F1 Ge2 Lu1 O5 (Pnma) / r2SCAN meta-GGA / calculated band-gap energy 4.01 eV
Cu3Ti3O8 (R-3m) / a learned potential, on a structure that the potential relaxed and DFT didn't / MLIP-relaxed volume (no DFT relaxation) 12.14 Å^3/atom / formation energy from a machine-learning potential on its own relaxed structure without DFT relaxation -2.161 eV/atom / MLIP energy above competing phases (MLIP-relaxed structure, no DFT relaxation) 166 meV per atom
LuOF (R-3m), (0001) surface / r2SCAN meta-GGA / surface energy 0.53 J/m^2
Ni1 Pd1 Te3 (P63mc) / r2SCAN+rVV10 / volume 22.0 Å^3/atom
MgCoGaO4 (Imma) / r2SCAN meta-GGA / volume 9.9 Å^3/atom
Au2 Cd1 O4 (I41/a) / r2SCAN+rVV10 / bulk modulus B_0 133 GPa
Ca3 Cu4 O8 W1 (C2/m) / HSE06 hybrid DFT / calculated band-gap energy 2.43 eV
Fe3AlSi5 (Cmm2) / r2SCAN meta-GGA / elastic shear modulus 130 GPa / tensile modulus 317 GPa
Al3 Sc2 W1 (Cmcm), (1 0 1) face / r2SCAN meta-GGA / surface energy 1.84 J/m^2
As1 Cs3 Sb2 Te6 Y6 (P-31m), (2-1-11) face / r2SCAN+rVV10 / surface energy 0.58 J/m^2
Os4 Ru4 Sc3 Ti4 W1 (Fm-3m) / r2SCAN meta-GGA / density 11.47 g/cm³ / E_coh per atom 6.67 eV/atom / density of states at the Fermi level 0.207 per eV per atom
As1 Cd2 I3 Rb2 (P-4m2) / r2SCAN+rVV10 / formation enthalpy -1.02 eV/atom
Al6 Mg11 O32 Ti6 (R-3m) / r2SCANh / calculated lowest direct bandgap 4.55 eV / density 3.62 g/cm³ / formation energy ΔE_cp relative to the most competing phases 56 meV per atom
CeThO4 (P63mc) / r2SCAN+rVV10 / elastic shear modulus 76 GPa / tensile modulus 200 GPa
Cs2Rb2Ge4Ta2O15 (C2) / DFT (PBEsol) / formation enthalpy -2.12 eV/atom
Li1 Mg3 O16 P1 Ti7 (P1) / r2SCAN+U / elastic shear modulus 68 GPa / tensile modulus 177 GPa
rhombohedral CrCl3 / r2SCAN+U+rVV10 / formation enthalpy -1.43 eV/atom [lab value: CrCl3 (phase not stated): formation enthalpy = -133 kcal/mol (298 K)]
N9 Zr7 (Immm) / r2SCAN meta-GGA / density 6.00 g/cm³ / formation energy ΔE_cp relative to the most competing phases 96 meV per atom / E_coh per atom 6.91 eV/atom / density of states at the Fermi level 0.08 per eV per atom
CoFe3N4 (P-43m) / r2SCAN meta-GGA / formation enthalpy -0.05 eV/atom
Rh1 Sm4 Sn4 (C2/m), (2 0 -1) face / r2SCAN meta-GGA / surface energy 0.91 J/m^2
O1 Sn1 Sr3 (R-3m) / r2SCAN+rVV10 / volume 27.3 Å^3/atom
Hf2 O19 V6 (I4/m) / HSE06 hybrid DFT / formation enthalpy -2.63 eV/atom
LiSrSb (P63/mmc) / r2SCAN meta-GGA / density 4.25 g/cm³ / formation energy ΔE_cp relative to the most competing phases 7 meV per atom / E_coh per atom 3.10 eV/atom
PtTiS4 (P-3m1) / r2SCAN+rVV10 / total magnetic moment per atom 0.00 μB per atom
O16 Sb1 Sc1 Sn7 Ti3 (P1) / r2SCAN meta-GGA / volume 15.6 Å^3/atom
Nd1 O12 Ta3 Y2 (C2/c) / r2SCAN meta-GGA (remark: without LO-TO splitting) / highest phonon wavenumber at q = 0 (without LO–TO splitting) 820 cm⁻¹
Ba1 S1 Se2 Si1 (Pnma) / r2SCAN meta-GGA / total magnetic moment per atom 0.00 μB per atom
Co3NiIr2 (Pm) / r2SCAN meta-GGA / density 14.18 g/cm³ / formation energy ΔE_cp relative to the most competing phases 23 meV per atom / E_coh per atom 5.50 eV/atom / density of states at the Fermi level 0.76 per eV per atom
Ca3Zn3W2O12 (Ia-3d) / r2SCAN meta-GGA / formation enthalpy -2.54 eV/atom
Ga1 Pr2 Pt6 (P63/mmc) / r2SCAN meta-GGA / density 14.14 g/cm³ / formation energy ΔE_cp relative to the most competing phases 112 meV per atom / density of states at the Fermi level 0.34 per eV per atom
Cu1 Pd3 Rh1 Sc5 (P4/nmm) / r2SCAN meta-GGA / elastic shear modulus 42 GPa / tensile modulus 111 GPa
Heusler Ru2HfSn / r2SCAN meta-GGA / total magnetic moment per atom 0.00 μB per atom